Computed values

Formula  Symmetry  Theory  Result
BiSb4S8  F-43m, #216  r²SCAN+rVV10  plasma frequency 1.08 eV; rms Fermi velocity 1.21 ×10⁵ m/s; resistivity times mean free path 55.3 ×10⁻¹⁶ Ω m²
Ta2Ru5SnB2 (tantalum ruthenium tin boride)  P4/mbm, #127  r2SCAN meta-GGA  plasma frequency 2.97 eV; rms Fermi velocity 3.91 ×10⁵ m/s; resistivity times mean free path 23.7 ×10⁻¹⁶ Ω m²; lowest plasma frequency 1.43 eV; highest plasma frequency 4.73 eV; resistivity times mean free path along best axis 10.1 ×10⁻¹⁶ Ω m²
Mg2ZrRh2  Cmmm  r2SCAN meta-GGA  plasma frequency 3.70 eV; rms Fermi velocity 4.88 ×10⁵ m/s; resistivity times mean free path 19.2 ×10⁻¹⁶ Ω m²; lowest plasma frequency 2.73 eV; highest plasma frequency 4.67 eV; resistivity times mean free path along best axis 12.4 ×10⁻¹⁶ Ω m²
Ac2Al2Ge  Cmcm  r2SCAN meta-GGA  plasma frequency 2.55 eV; rms Fermi velocity 4.10 ×10⁵ m/s; resistivity times mean free path 32.4 ×10⁻¹⁶ Ω m²; lowest plasma frequency 0.93 eV; highest plasma frequency 3.59 eV; resistivity times mean free path along best axis 16.4 ×10⁻¹⁶ Ω m²
intermetallic Ba4Pd2Bi5  P2/m, #10  r²SCAN+rVV10  plasma frequency 2.79 eV; rms Fermi velocity 5.04 ×10⁵ m/s; resistivity times mean free path 35.6 ×10⁻¹⁶ Ω m²; lowest plasma frequency 1.85 eV; highest plasma frequency 3.46 eV; resistivity times mean free path along best axis 24.7 ×10⁻¹⁶ Ω m²
CeAuSb (cerium gold antimonide)  P6_3/mmc, #194  r²SCAN+rVV10  plasma frequency 0.42 eV; rms Fermi velocity 2.11 ×10⁵ m/s; resistivity times mean free path 613 ×10⁻¹⁶ Ω m²; lowest plasma frequency 0.29 eV; highest plasma frequency 0.48 eV; resistivity times mean free path along best axis 510 ×10⁻¹⁶ Ω m²
intermetallic Ba3Sr2In3  Immm, #71  r2SCAN meta-GGA  plasma frequency 2.47 eV; rms Fermi velocity 3.77 ×10⁵ m/s; resistivity times mean free path 33.2 ×10⁻¹⁶ Ω m²; lowest plasma frequency 0.99 eV; highest plasma frequency 3.60 eV; resistivity times mean free path along best axis 17.3 ×10⁻¹⁶ Ω m²
La2Ir4InGe3 (lanthanum iridium indium germanide)  P-4m2, #115  r2SCAN meta-GGA  plasma frequency 3.78 eV; rms Fermi velocity 4.21 ×10⁵ m/s; resistivity times mean free path 15.5 ×10⁻¹⁶ Ω m²; lowest plasma frequency 2.98 eV; highest plasma frequency 4.13 eV; resistivity times mean free path along best axis 13.4 ×10⁻¹⁶ Ω m²
intermetallic YMnIr  Imma, #74  r2SCAN meta-GGA  plasma frequency 3.71 eV; rms Fermi velocity 3.95 ×10⁵ m/s; resistivity times mean free path 15.4 ×10⁻¹⁶ Ω m²; lowest plasma frequency 3.57 eV; highest plasma frequency 3.95 eV; resistivity times mean free path along best axis 14.0 ×10⁻¹⁶ Ω m²
Zr3Ni2PtAl3  P-62m  r2SCAN meta-GGA  plasma frequency 3.24 eV; rms Fermi velocity 2.95 ×10⁵ m/s; resistivity times mean free path 15.4 ×10⁻¹⁶ Ω m²; lowest plasma frequency 2.50 eV; highest plasma frequency 4.36 eV; resistivity times mean free path along best axis 8.88 ×10⁻¹⁶ Ω m²
intermetallic La2Cu3  Cmcm, #63  r2SCAN meta-GGA  plasma frequency 3.51 eV; rms Fermi velocity 3.86 ×10⁵ m/s; resistivity times mean free path 16.6 ×10⁻¹⁶ Ω m²; lowest plasma frequency 2.78 eV; highest plasma frequency 4.37 eV; resistivity times mean free path along best axis 11.3 ×10⁻¹⁶ Ω m²
Ba3Sr4Au2  C2/m  r2SCAN meta-GGA  plasma frequency 1.78 eV; rms Fermi velocity 2.91 ×10⁵ m/s; resistivity times mean free path 48.7 ×10⁻¹⁶ Ω m²; lowest plasma frequency 1.63 eV; highest plasma frequency 1.96 eV; resistivity times mean free path along best axis 40.4 ×10⁻¹⁶ Ω m²